thermal ALD of Rh on Rh(100) from Rh(acac)(cod), then O3, doses: 10 Pa for 2 s then 100 Pa for 10 s, with 5 s purges, acac: acetylacetonate, cod: 1,5-cyclooctadiene; a mean-field microkinetic model on RPBE//rev-vdW-DF2 (worse than guessing on published processes) (remark: this model missed its lab check; the model has no sink for the precursor's carbon, so any that stays limits growth; saturation is unsure, as dense layers rebuild the surface; no growth of Rh; that may be false, as this functional puts deposition too far uphill); net growth per cycle (GPC) of Rh at 200 °C: 0.019 atoms/nm²; net growth per cycle (GPC) of Rh at 300 °C: 0.023 atoms/nm²